DFT results

* CePaMoO6 (P-31c): r²SCAN+U opposite-spin valence band edge below the VBM 1.31 eV, spin splitting between the conduction band edges 0.25 eV
* C10H14N2NiO6 (P21): r²SCAN+rVV10 effective mass of holes at 3° to the ab-plane normal 5.1 m0, hole effective mass along [010] 18 m0, hole mass 3° off the a-axis 29 m0